First-principles data

r2SCAN+rVV10//rev-vdW-DF2 predicts that atomic I adsorbed on Si-terminated C54-TiSi2(111) (remark: the same calculation in rev-vdW-DF2 missed its lab check on binding energies) has a Gibbs free energy change on adsorption (harmonic) at 200 °C and 10 Pa of -1.48 eV, a Gibbs free energy change on adsorption (harmonic) at 300 °C and 10 Pa of -1.27 eV and a Gibbs free energy change on adsorption (harmonic) at 400 °C and 10 Pa of -1.07 eV.
r2SCAN+rVV10//rev-vdW-DF2 gives C2H4 adsorbed on the (010) surface of ScSi with mixed Sc/Si termination (lattice parameters c < a < b) (remark: the same calculation in rev-vdW-DF2 missed its lab check on binding energies) a Gibbs free energy change on adsorption (harmonic) at 200 °C and 10 Pa of 0.10 eV, a Gibbs free energy change on adsorption (harmonic) at 300 °C and 10 Pa of 0.34 eV and a Gibbs free energy change on adsorption (harmonic) at 400 °C and 10 Pa of 0.58 eV.
optB88-vdW//rev-vdW-DF2 predicts that CH3CCH on the Al/Rh-terminated (110) surface of RhAl (remark: the same calculation in rev-vdW-DF2 missed its lab check on binding energies) has a Gibbs free energy change on adsorption (harmonic) at 200 °C and 10 Pa of -0.89 eV, a Gibbs free energy change on adsorption (harmonic) at 300 °C and 10 Pa of -0.63 eV and a Gibbs free energy change on adsorption (harmonic) at 400 °C and 10 Pa of -0.36 eV.
rev-vdW-DF2 gives H2O adsorbed on Ni-terminated δ-Ni2Si(100) (axes b < a < c) (remark: this method missed its lab check on binding energies) a Gibbs free energy change on adsorption (harmonic) at 200 °C and 10 Pa of 0.40 eV, a Gibbs free energy change on adsorption (harmonic) at 300 °C and 10 Pa of 0.60 eV and a Gibbs free energy change on adsorption (harmonic) at 400 °C and 10 Pa of 0.80 eV.
optB88-vdW//rev-vdW-DF2 gives I2 adspecies on the Si termination of CoSi2(111) (remark: the same calculation in rev-vdW-DF2 missed its lab check on binding energies; some starts fell apart, so it may be short-lived) a Gibbs free energy change on adsorption (harmonic) at 200 °C and 10 Pa of 0.03 eV, a Gibbs free energy change on adsorption (harmonic) at 300 °C and 10 Pa of 0.26 eV and a Gibbs free energy change on adsorption (harmonic) at 400 °C and 10 Pa of 0.49 eV.
optB88-vdW//rev-vdW-DF2 predicts that CH3NCH2 on Mo/N-terminated β-Mo2N(001) (remark: the same calculation in rev-vdW-DF2 missed its lab check on binding energies) has a Gibbs free energy change on adsorption (harmonic) at 200 °C and 10 Pa of -1.11 eV, a Gibbs free energy change on adsorption (harmonic) at 300 °C and 10 Pa of -0.84 eV and a Gibbs free energy change on adsorption (harmonic) at 400 °C and 10 Pa of -0.56 eV.
optB88-vdW//rev-vdW-DF2 gives Al(N(CH3)2)2(CH3) adsorbed on Al-terminated Al3Ta(110) (remark: the same calculation in rev-vdW-DF2 missed its lab check on binding energies) a Gibbs free energy change on adsorption (harmonic) at 200 °C and 10 Pa of -1.24 eV, a Gibbs free energy change on adsorption (harmonic) at 300 °C and 10 Pa of -0.91 eV and a Gibbs free energy change on adsorption (harmonic) at 400 °C and 10 Pa of -0.57 eV.
r2SCAN+rVV10//rev-vdW-DF2 gives adsorbed (CH3)2NNH2 on W(110) (remark: the same calculation in rev-vdW-DF2 missed its lab check on binding energies) a Gibbs free energy change on adsorption (harmonic) at 200 °C and 10 Pa of -0.74 eV, a Gibbs free energy change on adsorption (harmonic) at 300 °C and 10 Pa of -0.46 eV and a Gibbs free energy change on adsorption (harmonic) at 400 °C and 10 Pa of -0.19 eV.